Simulation summary

compound  symmetry  system  method  largest Ag–ligand distance in the first coordination shell [Å]  relative change in the (001) interplanar spacing [%]
Hg₂AgAu  Pmm2  -0.75% (001) biaxial strain  DFT (PBEsol)  3.065  1.226
AgAuCu₂  Pmm2  +1% (001) biaxial strain  DFT (PBEsol)  2.778  -1.060